First-principles data

[r2SCAN+rVV10] amorphous Si3N4 with 4.3 F and 4.3 NH per nm², etch step (*N)2SiF2 + HF(g) + HF(g) → (*N)SiF3 + *NH + HF(g) (HF breaking the Si-N back bond, with a second HF as the proton's relay; once the site has reacted with 1 HF), at the Si that starts bonded to F at 1.58, F at 1.58, N at 1.72 and N at 1.74 Å, whose 1.72 Å bond breaks, 1.16 nm² cell (remark: not checked against measurements; one patch of a glass that a learned potential made; one site of one small amorphous model; the surface is metastable, as it has a lower form): co-adsorption energy of the two reactant molecules (negative if bound) = -1.03 eV, reaction energy ΔE at the most favourable site found (isolated reactants to isolated products) = -1.49 eV
[CCSD(T)//ωB97X-D3(BJ)] reaction TeO3(g) → TeO2(g) + O(g) (remark: not checked against measurements): bond dissociation energy D_0 = 1.91 eV
[r2SCAN+rVV10] bare C54-TiSi2(001), full inhibitor layer of pyridine (bound by pyridine → C5H4N* + H*), 1.57 nm² cell, 3.8 molecules per nm² (remark: the slab has a lower form): largest gap diameter with the least tightly bound molecule missing = 2.8 Å, fractional surface coverage by the molecules' van der Waals spheres = 0.89, D_max of the openings in the layer = 1.7 Å, mean height of the topmost atoms of the molecules above the surface = 5.2 Å
[CCSD(T)//ωB97X-D3(BJ)] the gas-phase dissociative ionization e⁻ + SbCl3(NH3) → SbCl2(NH3)⁺ + Cl + 2 e⁻ (remark: not checked against measurements): thermochemical onset at 0 K = 9.93 eV